DFT results

FeF3 in R32, transition: Néel
functional: r²SCAN+U fit to orders, Monte Carlo
Néel temperature by the fit to orders: 342 K
observed: FeF3 (R-3c): Néel temperature 363 K (crystalline, canted antiferromagnet)